pyrite-type PdSb2(100)/β-SiB3(100) interface; r2SCAN+rVV10 with HSE06 band edges (remark: this method failed a lab check: a barrier's change between two metals on one substrate); electron barrier 1.07 eV; hole barrier 1.12 eV
hexagonal C(0001)/monoclinic ZrSe3(001) interface; r2SCAN+rVV10 with HSE06 band edges (remark: this method failed a lab check: a barrier's change between two metals on one substrate); electron barrier 0.27 eV; hole barrier 0.67 eV
IrTc in contact with HfO2; r2SCAN with HSE06 band edges (remark: a learned potential made the glass; doubtful); hole barrier 3.418 eV
Ag(001)/monoclinic tungsten trioxide-structured WO3(010) stack; r2SCAN+rVV10 (remark: this method failed a lab check: a work of adhesion's change between two substrates); work of separation 0.71 J/m²; work of adhesion (at most twice the metal's surface energy) 0.71 J/m²; contact angle 117 degrees
largely disordered Au3Hf in contact with HfSiO4, with 4.5 interfacial O atoms per nm²; r²SCAN (remark: a learned potential made the glass); work function of the parted electrode 5.009 eV
GeI2/MoS2 heterobilayer; r2SCAN+rVV10 with HSE06 band edges; electron barrier from the lower sheet into the upper 0.559 eV
Al0.75Ga0.25Sb/In0.0625Ga0.9375Sb on InAs(001); HSE06 + spin-orbit coupling; electron barrier from the first layer into the second -0.445 eV; hole barrier from the first layer into the second -0.352 eV; calculated first layer's gap 1.313 eV; calculated second layer's gap 0.516 eV
Pt(111) on NaCl(110) (rock salt structure); r2SCAN+rVV10 with HSE06 band edges; electron barrier 3.36 eV
orthorhombic GeSe(001)/chalcopyrite AgAlTe2(101) heterojunction; r2SCAN+rVV10 with HSE06 band edges; valence offset (film less substrate) 0.52 eV; conduction offset (film less substrate) -0.11 eV
1L-ZrNCl in contact with VTe2; r2SCAN+rVV10 with HSE06 band edges (remark: this method failed a lab check: a barrier's change between two contacts, against spectra); electron barrier 0.30 eV; hole barrier 2.581 eV
orthorhombic CsS(101) on top of rhombohedral GeTe(11-20); r2SCAN+rVV10; work of separation 0.42 J/m²; shortest distance across 2.48 Å; interface dipole -3.52 eV
hexagonal MoTe2(0001) on top of rhombohedral MgPdF6(0001); r2SCAN+rVV10; work of separation 0.57 J/m²; shortest distance across 2.80 Å; interface dipole -3.47 eV
4H-SiC covered by Y0.7B0.3O1.5; r²SCAN (remark: a learned potential made the glass); insulator density 4.360 g/cm³; insulator's optical permittivity 3.349
α-Co2Si(001)/cubic InAs(110) interface; r2SCAN+rVV10 with HSE06 band edges (remark: this method failed a lab check: a barrier's change between two metals on one substrate); electron barrier -0.45 eV; hole barrier 0.74 eV
P4/nmm LaOF(101) on Im-3m Mo(110); r2SCAN+rVV10 (remark: this method missed its lab check); electronic permittivity of the film along the normal 3.42
largely disordered LaTa on amorphous Al2O3 with 2 O/nm² between them; r²SCAN (remark: a learned potential made the glass); work function of the parted electrode 2.710 eV; unrelaxed work of separation 3.852 J/m²